We ran ωB97X-D3(BJ) on gaseous Te(SiMe3) (name: (trimethylsilyl)tellurium) and found that its Te-Si distance is 2.483 Å. We ran PBE0-D3(BJ) on gaseous Te(SiH3)2 and found that its Te-Si distance (centre to ligand) is 2.493 Å, its intrinsic atomic orbital charge on the central Te is -0.17 e and its Bader charge on the central Te is -0.88 e.